With r2SCAN, we obtain for Cu3AgIn (space group No. 12) a principal EFG component Vzz at the Ag site of 2.32 ×10²¹ V/m², a silver electric field gradient (EFG) asymmetry parameter of 0.24, a principal EFG component Vzz at the In site of -10.1 ×10²¹ V/m², an indium electric field gradient (EFG) asymmetry parameter of 0.31, an In quadrupolar coupling constant CQ (absolute value) of 188 MHz and a highest In NQR frequency of 31.1 MHz.
Calculations on Au2SbSe (space group R-3m) with r2SCAN yield a principal EFG component Vzz at the Sb site of -6.71 ×10²¹ V/m², an antimony electric field gradient (EFG) asymmetry parameter of 0.00, a Sb quadrupolar coupling constant CQ (absolute value) of 88.1 MHz, a highest Sb NQR frequency of 26.4 MHz, a principal EFG component Vzz at the Se site of 8.25 ×10²¹ V/m² and a selenium electric field gradient (EFG) asymmetry parameter of 0.00.
Calculations on Ca2Pd3As5 (space group No. 72) with r2SCAN yield a principal EFG component Vzz at the Ca site of 1.73 ×10²¹ V/m², a calcium electric field gradient (EFG) asymmetry parameter of 0.87, a Ca quadrupolar coupling constant CQ (absolute value) of 1.70 MHz and a highest Ca NQR frequency of 0.335 MHz.
Calculations on CrNi2Rh3 (space group No. 65) with r2SCAN yield a principal EFG component Vzz at the Cr site of -1.84 ×10²¹ V/m², a chromium electric field gradient (EFG) asymmetry parameter of 0.28, a Cr quadrupolar coupling constant CQ (absolute value) of 6.68 MHz and a highest Cr NQR frequency of 3.38 MHz.